Computed values

scandium(III) selenide (Immm, #71), -0.5% uniaxial strain along [010] by r²SCAN (remark: without LO-TO splitting) => top zone-centre optical mode 279 cm^-1
ScS2 (C2/m) by r²SCAN => volume per atom 20 Å³ per atom